At the ωB97X-D3(BJ) level, an intermediate of the gas-phase abstraction MoO2I2 + H → MoO2I + HI (doublet, with both the old and the new bonds) shows a relative entropy at 298 K and 1 bar (vs. separated reactants) of -79.5 J/(mol K), a net Hirshfeld charge on the first reactant moiety of -0.09 e and a summed atomic spin populations Σρ_spin of the reactant 1 fragment of 0.97.